With transition-state theory on optB88-vdW//r2SCAN+rVV10, we obtain for trimethylgallium adsorbed on bare molybdenum(110) (surface cell area 1.12 nm²) (remark: not checked against measurements; a lower, reacted state exists) an Arrhenius activation energy Ea,des for desorption of the intact molecule, T = 250 °C of 1.57 eV, a log10(k_des/s⁻¹) for molecular desorption at 150 °C of 0.5, a log10(k_des/s⁻¹) for molecular desorption at 250 °C of 4.1, a log10(k_des/s⁻¹) for molecular desorption at 350 °C of 6.5 and a log10(k_des/s⁻¹) for molecular desorption at 450 °C of 8.2.
Calculations on tricarbonyl(trimethylenemethane)ruthenium adsorbed on a full inhibitor layer of N,N-dimethylaniline (bound by PhNMe2 → C8H10N* + ½ H2; 1.9 per nm²), less one molecule per cell, on bare ruthenium(0001) (surface cell area 1.57 nm²) with transition-state theory on optB88-vdW//r2SCAN+rVV10 (remark: not checked against measurements; with estimated vibrations) yield an Arrhenius activation energy Ea,des for desorption of the intact molecule, T = 250 °C of 0.79 eV, a log10(k_des/s⁻¹) for molecular desorption at 150 °C of 8.7, a log10(k_des/s⁻¹) for molecular desorption at 250 °C of 10.5 and a log10(k_des/s⁻¹) for molecular desorption at 350 °C of 11.8.
Calculations on trichloro(propyl)silane adsorbed on SiOCH model surface of methylated a-SiO₂ (2.8 Si-CH₃/nm², 1.4 OH/nm²) (surface cell area 1.45 nm²) with transition-state theory on optB88-vdW//r2SCAN+rVV10 (remark: not checked against measurements; one patch of a glass that a learned potential made; the slab may have a lower form) yield an Arrhenius activation energy Ea,des for desorption of the intact molecule, T = 250 °C of 0.78 eV, a log10(k_des/s⁻¹) for molecular desorption at 150 °C of 8.1, a log10(k_des/s⁻¹) for molecular desorption at 250 °C of 9.9, a log10(k_des/s⁻¹) for molecular desorption at 350 °C of 11.0 and a log10(k_des/s⁻¹) for molecular desorption at 450 °C of 11.9.
Calculations on methoxo(methyl)bis(methylcyclopentadienyl)hafnium adsorbed on a full inhibitor layer of butylphosphonic acid (bound by BuPO3H2 + OH* → PC4H10O3* + H2O; 3.3 per nm²), less one molecule per cell, on a-HfO₂ (6.7 OH/nm²) (surface cell area 1.19 nm²) with transition-state theory on r2SCAN+rVV10 (remark: not checked against measurements; one patch of a glass that a learned potential made; with estimated vibrations) yield an Arrhenius activation energy Ea,des for desorption of the intact molecule, T = 250 °C of 1.15 eV, a log10(A_des / s⁻¹) for molecular desorption at 250 °C of 18.8, a log10(k_des/s⁻¹) for molecular desorption at 150 °C of 5.0, a log10(k_des/s⁻¹) for molecular desorption at 250 °C of 7.7 and a log10(k_des/s⁻¹) for molecular desorption at 350 °C of 9.4.